Simulation summary

| formula | system | method | remark | result |
|---|---|---|---|---|
| W-O bond breaking by OH⁻(aq) in WO3 modeled as a WO2(OH)-OWO2OH cluster | hydrolysis in 1 M etchant with 3 extra explicit solvent waters | PBE0-D3(BJ)/SMD//B3LYP-D4 | this method missed its lab check; the vibrations don't confirm a saddle; includes the metal's uptake of water; the metal may hold too few waters; forms with a further bridge, which can be much lower, were left out | G(TS) − ΣG(isolated reactants) for W–O bond cleavage at 25 °C -70.9 kJ mol⁻¹ |
| Si(SiH3)3-H cluster (silicon model) with its Si-H bond oxidized by H2O2 and HF in aqueous solution | 3 extra waters included explicitly, relative to the preassociated etchant at 1 M, single-step oxidation path | LC-ωPBE-D3(BJ)/SMD//B3LYP-D4 | this method missed its lab check | Gibbs free energy of activation relative to the separated reactants at 25 °C (Si–O and H–O forming, Si–H and O–O breaking, 4 H transferred) 164.2 kJ mol⁻¹ |